Simulation summary

We ran r²SCAN+rVV10//rev-vdW-DF2 on CCHCHCHC(C)CHC adsorbed on the Ru(10$\bar{1}$1) surface (remark: the same calculation in rev-vdW-DF2 missed its lab check) and found that its formation energy (against CH4(g) and H2(g)) is 7.41 eV.